DFT results

| Compound | Case | Method | Remark | Result |
|---|---|---|---|---|
| BCl3 adsorbed on chlorinated α-Al2O3(0001), with 5.1 terminal Cl and 5.1 bridging OH per nm² | coverage 0.73 per nm², intact | rev-vdW-DF2//r2SCAN+rVV10 | not checked against measurements | adsorption energy (negative if bound) -0.20 eV |
| (101) surface of α-cristobalite SiO2 with a single-silanol density of 4.9 nm⁻² | O atom (in CHCoO2; bonded to C and Co; one of 2 alike) of the adsorbed product of the step O-Co(C5H5)* + HCOOH → O-Co(O2CH)* + CpH (earlier: CoCp2 binds at O-H and loses Cp as CpH), at a coverage of 0.61/nm² | PBEsol ΔSCF on r2SCAN+rVV10 geometries | its lab check passed, but had no case like this; the product may have lower forms | core-level O 1s binding energy (from the vacuum level of the adsorbate-free surface, calibrated to one measured line) 538.13 eV; core-level O 1s binding-energy shift (relative to the substrate's own line) 0.19 eV |